DFT results

r2SCAN gives Si on S's site in zinc-blende ZnS (F-43m) (remark: this charge state isn't settled) a shortest Si–Zn bond length, q = +2 of 2.28 angstrom and a displacement of Si from the lattice site in charge state +2 of 1.44 angstrom.